Calculated properties

compound	system	method	remark	result
oxidation of the Si-Si bond in the silicon cluster model SiH(SiH₃)₂-SiH₃ by H₂O₂ in aqueous solution	+4 explicit H2O, 1 M etchant, 1-step oxidation, alternative to the lowest route found	r2SCAN-D4/SMD//B3LYP-D4	this method missed its lab check	ΔG‡(25 °C, largest rise from reactants or any earlier minimum) 86.2 kJ/mol
W–O bond cleavage in WO₂(OH)-OWO₂OH (a cluster model of WO₃) by Cl⁻ in aqueous solution	with 3 extra explicit water molecules and 1 M etchant, route where the new group first attaches to the metal	ωB97M-V/C-PCM//B3LYP-D4	this method missed its lab check; rough, as its top isn't a saddle; the metal has fewer neighbors than in many solids, so may react far more easily than its film; the metal may hold too few waters; ωB97M-V's barriers on metals are below measured ones; forms with a further bridge, which can be much lower, were left out	ΔG‡(25 °C, largest rise from reactants or any earlier minimum) 56.4 kJ/mol; log10(k_Eyring/s⁻¹) per bond at 25 °C with 1 mol/L etchant 2.9
reaction in water in which the ClO⁻ anion oxidizes the Si–H bond of SiH₃-H	microsolvated by 3 additional H2O, c(etchant) = 1 mol/L, oxidation in multiple steps	ωB97M-V/C-PCM//B3LYP-D4	this method missed its lab check; only the oxidant's O transfer was searched, and its Cl transfer may be much faster	ΔG‡(25 °C, largest rise from reactants or any earlier minimum) 90.4 kJ/mol; log10(k_Eyring/s⁻¹) per bond at 25 °C with 1 mol/L etchant -3.1
scission of the Si-N bond of Si(NH₂)F₂-N(SiH₃)₂ (a Si3N4 model cluster) by H₂PO₄⁻ in aqueous solution	1 M etchant, 3 more waters treated explicitly, associative channel	ωB97M-V/SMD//B3LYP-D4	this method missed its lab check; rough, as its top isn't a saddle; ωB97M-V's Si-N barriers are far below those from measured etch rates	ΔG‡(25 °C, largest rise from reactants or any earlier minimum) 30.0 kJ/mol; log10(k_Eyring/s⁻¹) per bond at 25 °C with 1 mol/L etchant 7.5; log10 k_Eyring (second order, per bond, k in L mol⁻¹ s⁻¹, dilute limit, 25 °C) 7.5
aqueous cleavage of the Si-O bond of Si(C(CH3)3)(OH)2-OSiH3 (a cluster model of a low-k film or a silane's monolayer) by water (helped by H3PO4)	1 M etchant, 3 more waters treated explicitly, associative channel	PBE0-D3(BJ)/SMD//B3LYP-D4	this method missed its lab check	ΔG‡(25 °C, largest rise from reactants or any earlier minimum) 118.4 kJ/mol; log10(k_Eyring/s⁻¹) per bond at 25 °C with 1 mol/L etchant -7.9
Si–N bond cleavage in Si(CH₃)₂(NH₂)-NHSiH₃ (a cluster model of SiCN) by H₂F₃⁻ in aqueous solution	1 M etchant, 3 more waters treated explicitly, associative channel	PBE0-D3(BJ)/SMD//B3LYP-D4	this method missed its lab check; probably overstates the barrier, as another protonated group would leave first; ωB97M-V's Si-N barriers are far below those from measured etch rates	ΔG‡(25 °C, largest rise from reactants or any earlier minimum) 48.9 kJ/mol; log10(k_Eyring/s⁻¹) per bond at 25 °C with 1 mol/L etchant 4.2
reaction of aqueous HF₂⁻ and NH₄⁺ with Si(OSiH₃)₂(SiH₃)-H that breaks its Si-H bond (a cluster representing the native oxide on silicon)	3 additional explicit water molecules, 1 M preassociated etchant, associative pathway	LC-ωPBE-D3(BJ)/SMD//B3LYP-D4	this method missed its lab check	ΔG‡(25 °C, largest rise from reactants or any earlier minimum) 66.4 kJ/mol; log10 k (Eyring, per bond, k in s⁻¹, 25 °C, 1 M preassociated etchant) 1.2
aqueous Si–N cleavage of the Si(NH₂)₂F-N(SiH₃)₂ cluster model of SiN_x with water as the reactant and H₃PO₄ as the promoter	1 M etchant, 3 more waters treated explicitly, associative channel	LC-ωPBE-D3(BJ)/SMD//B3LYP-D4	this method missed its lab check; probably overstates the barrier, as another protonated group would leave first; counts from a minimum that may not be reached; ωB97M-V's Si-N barriers are far below those from measured etch rates	ΔG‡(25 °C, largest rise from reactants or any earlier minimum, incl. off-path) 42.3 kJ/mol; log10(k_Eyring/s⁻¹) per bond at 25 °C with 1 mol/L etchant 5.4
aqueous cleavage of the Si-Si bond of Si(OH)3-SiH2CH3 (a cluster model of carbon-doped silicon) by water	microsolvated by 3 additional waters, in pure water, associative channel	ωB97M-V/SMD//B3LYP-D4	this method missed its lab check	ΔG‡(25 °C, largest rise from reactants or any earlier minimum) 122.5 kJ/mol; log10 k (Eyring, per bond, k in s⁻¹, 25 °C, pure water) -8.7
scission of the Si-N bond of SiF₃-N(SiH₃)₂ (a Si3N4 model cluster) by OH⁻ in aqueous solution	1 M etchant, 4 more waters treated explicitly, associative channel	ωB97M-V/C-PCM//B3LYP-D4	this method missed its lab check; ωB97M-V's Si-N barriers are far below those from measured etch rates	ΔG‡(25 °C, largest rise from reactants or any earlier minimum) 82.7 kJ/mol; log10(k_Eyring/s⁻¹) per bond at 25 °C with 1 mol/L etchant -1.7
aqueous H₂O₂ oxidation of the Si–H bond in the SiGe model cluster SiH(GeH₃)(OH)–H	with 3 more explicit water molecules and 1 mol dm⁻³ etchant, oxidation in more than one step, not the most favourable route found	PBE0-D3(BJ)/SMD//B3LYP-D4	this method missed its lab check	ΔG‡(25 °C, largest rise from reactants or any earlier minimum) 109.0 kJ/mol
the aqueous cleavage of the Sc-N bond of ScCl2(H2O)-NHSc(OH)2(H2O) (a cluster model of ScN) by H3PO4	3 further explicit waters, etchant at 1 mol/L, a path on which the metal first binds the new group	PBE0-D3(BJ)/SMD//B3LYP-D4	this method missed its lab check; rough, as its top isn't a saddle; the metal has fewer neighbors than in many solids, so may react far more easily than its film; the metal may hold too few waters; ωB97M-V's barriers on metals are below measured ones; forms with a further bridge, which can be much lower, were left out	ΔG‡(25 °C, largest rise from reactants or any earlier minimum, incl. off-path) 73.3 kJ/mol; log10(k_Eyring/s⁻¹) per bond at 25 °C with 1 mol/L etchant -0.1